aqueous [Ga(N2H5)(OH)(H2O)4]³⁺, octahedral, singlet, ligand bound by 1 amine N, protonated at amine N; ligand, in any protonation state: hydrazine / ωB97M-V/SMD//B3LYP-D4 with no outer waters / Ga–N(amine) Wiberg bond index: 0.35 / WBI(Ga–OH): 0.63 / minimum Ga–water Wiberg bond order: 0.37 / largest Ga–O(water) Wiberg bond index: 0.39